crystal; space group; system; method; DOS within ~0.2 eV of E_F [states/eV per atom]
Y2AgSe (yttrium silver selenide); Cmcm, no. 63; (110) slab, film thickness 11.7 Å; r2SCAN+SOC; 0.669